## Rh3NiGa2 in P-3m1
PBEsol results
volume: 13 Å³ per atom

## VMo3Ga2C2 in P3m1
r2SCAN results
density of states within about 0.2 eV of the Fermi level: 0.640 states/eV per atom

## MoAl in P63/mmc
r2SCAN results
density of states within about 0.2 eV of the Fermi level: 0.609 states/eV per atom
mean Fermi velocity: 6.259 10⁵ m/s
Drude plasma energy (mean over directions): 6.778 eV
Drude plasma energy (in the basal plane): 6.527 eV
Drude plasma energy (along c): 7.255 eV
resistivity times mean free path, ρλ (mean over directions): 7.240 10⁻¹⁶ Ω m²

## AgCd2InSe4 in Cm
PBEsol results
bulk modulus: 49 GPa

## Ga2Al5N7 in R3m
AM05 results
remark: doubtful: it includes the strain energy of another functional's geometry
formation energy: -1.3 eV per atom

## LiRuF6 in R-3
r2SCAN results
remark: without LO-TO splitting
highest zone-center phonon: 663 cm⁻¹

## SnTi3C2Ge2 in Pmm2
HSE06 results
density of states within about 0.2 eV of the Fermi level: 0.427 states/eV per atom

## Ba2Sn3O8 in C2/m, +1.5% biaxial strain parallel to (001)
SevenNet-l3i5 (machine-learned potential) results
remark: without LO-TO splitting
highest zone-center phonon: 580 cm⁻¹

## LuZrTi2P2 in I4mm
PBEsol results
remark: without LO-TO splitting
highest zone-center phonon: 355 cm⁻¹

## TiNb2VN4 in Pmm2
HISS results
calculated band gap: 0.0 eV

## ordered Hf0.2Zr0.8 in Immm, -1% biaxial strain parallel to (010)
HSE06 results
density of states within about 0.2 eV of the Fermi level: 0.596 states/eV per atom
energy relative to the unstrained cell: 3.217 meV/atom
mean in-plane stress, positive in tension: -2.226 GPa

## Ba2HgP2 in I4/mmm
SOGGA results
elastic constant C44: 0.69 GPa
Poisson's ratio (Hill average): 0.346

## In2BiSbS2 in Cm, -2% uniaxial strain parallel to [010]
SevenNet-0+D3(BJ) (machine-learned potential) results
volume: 27 Å³ per atom

## ordered InTe0.5Se0.5 in Cm, +3% [010] uniaxial strain, lateral dimensions fixed
rVV10 results
remark: doubtful: it relaxed to a cell whose proportions differ from the given one's by over 8%
energy relative to the unstrained cell: 4.964 meV/atom
uniaxial stress, positive in tension: 1.656 GPa

## AlGa3O4F4 in P3m1
r2SCAN+D3(BJ) results
calculated band gap: 3.4 eV

## ordered AgIn0.5Ga0.5SeTe in C2, +1% biaxial strain parallel to (001)
HSE06 results
calculated band gap: 1.1 eV

## InAuSb2 in Cmmm
r2SCAN results
density of states within about 0.2 eV of the Fermi level: 0.517 states/eV per atom
Drude plasma energy (mean over directions): 6.795 eV
resistivity times mean free path, ρλ (mean over directions): 10.66 10⁻¹⁶ Ω m²

## ZrNbMoN3 in P6_322
LDA results
volume: 11 Å³ per atom

## ordered Mg0.5Zn0.5PbTe2 in R3m
PBEsol results
formation energy: -0.3 eV per atom

## Ta2Se5 in C2/c
HSE06 results
volume: 25 Å³ per atom

## Ca2Zn4Al3Ga in C222
optB86b-vdW results
calculated band gap: 0.0 eV

## V3Cr in Fm-3m
RPA@r2SCAN results
energy of mixing from V and Cr in the Im-3m structure: -47.81 meV/atom

## Lu2PdAg in P4/mmm, on the lattice of Y2PdAg
PBEsol results
lowest optical phonon at the zone centre (negative if imaginary): 61.26 cm⁻¹

## ZnIn2 in I4/mcm
r2SCAN results
bulk modulus: 51 GPa